First-principles data

Calculations on Nb on Mg's site in MgAl2O4 spinel (space group Fd-3m) with DD-RSH-CAM yield a nearest-neighbour distance dNN of Nb (neighbour: O), charge -3 of 2.15 Å and a Nb off-site displacement, q = -3 of 0.53 Å.